First-principles data

rev-vdW-DF2 gives CH3 adsorbed on CH3C-precovered Ir(111) with 5.8 CH3C per nm² (1.03 nm² of surface per periodic cell) a d_min(C–Ir), adsorbate C to surface Ir of 2.14 angstrom and a C–H bond length in the adsorbate of 1.10 angstrom.